{"compound": "Pb2ZnSn3S6", "space_group": "C2/m", "method": "HSE06", "conduction-band effective mass [m0]": 0.18}
{"compound": "sodium auride", "space_group": "Fm-3m", "method": "HSE06", "atomic volume [Å³ per atom]": 27.5}
{"compound": "Ga8P5Sb3", "space_group": "Pm", "method": "r2SCAN", "wavenumber of the lowest-lying optical phonon at the Brillouin zone centre (negative if imaginary) [1/cm]": 37.07}
{"compound": "A15 Nb3Ir", "method": "r2SCAN", "heat of formation [eV per atom]": -0.50}
{"compound": "Ga2AlP2As", "space_group": "Imm2", "system": "+1% biaxial strain in the (010) plane", "method": "PBEsol", "atomic volume [Å³ per atom]": 21.3}
{"compound": "CdPtSn", "space_group": "F-43m", "method": "PBEsol", "DOS within ~0.2 eV of E_F [states/eV per atom]": 0.399, "Fermi-surface average of v_F [10⁵ m/s]": 10.53, "Hill-averaged shear modulus G_H [GPa]": 25.79, "aggregate Young's modulus Y (VRH) [GPa]": 71.71, "single-crystal elastic constant C11 [GPa]": 140.1, "single-crystal elastic constant C12 [GPa]": 93.07}
{"compound": "Ni3Pd", "space_group": "Fmmm", "method": "r2SCAN+rVV10", "atomic volume [Å³ per atom]": 11.6}
{"compound": "TiSn2S3Se3", "space_group": "P3m1", "method": "HSE06+D3(BJ)", "calculated minimum direct energy gap [eV]": 1.069, "harmonic mean of the directional hole effective masses [m0]": 0.248, "Hill-averaged shear modulus G_H [GPa]": 28.57, "aggregate Young's modulus Y (VRH) [GPa]": 70.39, "single-crystal elastic constant C11 [GPa]": 139.9, "single-crystal elastic constant C12 [GPa]": 34.11}
{"compound": "Sr2Ag2AsPO8", "space_group": "Amm2", "system": "+2% [010] uniaxial strain", "method": "r2SCAN", "strain energy per atom [meV per atom]": 1.764, "uniaxial stress (tension positive) [GPa]": 1.956}
{"compound": "platinum digermanide", "space_group": "Fm-3m", "system": "at the lattice parameters of PtSn2", "method": "HSE03", "DOS within ~0.2 eV of E_F [states/eV per atom]": 0.430}
{"compound": "MgAuZn", "space_group": "Imma", "method": "r2SCAN", "calculated band gap [eV]": 0.00}
{"compound": "VPtS2Se2", "space_group": "P3m1", "method": "LDA", "net spin moment [μ_B/atom]": 0.17}
{"compound": "Ta2ZnAl", "space_group": "Amm2", "system": "+3% biaxial strain in (001), no Poisson relaxation", "method": "PBEsol", "wavenumber of the lowest-lying optical phonon at the Brillouin zone centre (negative if imaginary) [1/cm]": 61.35}
{"compound": "Ca2TeI2", "space_group": "R-3m", "system": "at the lattice parameters of Sr2TeI2", "method": "rVV10", "remark": "without LO-TO splitting", "top zone-centre optical mode [1/cm]": 193}
{"compound": "Fe5Al4Si", "space_group": "P4/mmm", "method": "PET-OMat-S (machine-learned potential)", "heat of formation [eV per atom]": -0.38}
{"compound": "Rb2K2BeAsP", "space_group": "R3m", "method": "LDA", "calculated band gap [eV]": 0.43}